Computed values

r2SCAN + harmonic transition-state theory gives V_O defect in the interface region of a-HfO2 on a-SiO2 (0.6 Å into the amorphous HfO2 from interface 2, total charge +2, reaction: H in the O vacancy + H on a nearby anion → the vacancy + H2) (remark: one path at one site in one model; may include a change elsewhere in the stack; an end point may not be fully relaxed; the products have a lower arrangement; only H's modes are counted; no tunnelling; not checked against measurements) a kH/kD for the reverse reaction at 125 °C of 1.7 and a kH/kD for the reverse reaction at 400 °C of 1.7.